Calculated properties

transition-state theory on r2SCAN+rVV10 (no better than guessing on published processes) run on bare Si(100), with buckled dimers (p(2×2)) versus amorphous Si2N2O with 1.7 NH2, 3.4 OH and 3.4 NH per nm², initial uptake of BCl3 with no inhibitor, gas-phase precursor at a pressure of 10 Pa (remark: this method missed its lab check on sticking probabilities; first steps on ideal surfaces, not a film's selectivity; one patch of a glass that a learned potential made; the slab has a lower form; this approach missed its lab check on selectivity; uptake on bare Si may be too high) finished: log10 of the uptake rate on bare Si over that on Si2N2O (400 °C) = -0.1